Calculated properties

Q: What does HSE06 give for a single O vacancy in the near-interface region of an amorphous SiO2/(-201)-oriented β-Ga2O3 structure (3.7 Å into the β-Ga2O3 layer from interface 1, site with 3 gallium neighbours) (remark: one site in one model; a metastable level; a nearby site is lower; a lower state of another sort isn't counted; not converged with the cell's size; this method missed its lab check; includes rebonding)?
A: The vertical level above valence band of β-Ga2O3 (charge +1 to +2) is 1.13 eV, the E_relax after vertical transition (+1 → +2) is 1.83 eV and the mass-weighted displacement ΔQ between charge states +2 and +1 is 12.6 amu^½ Å.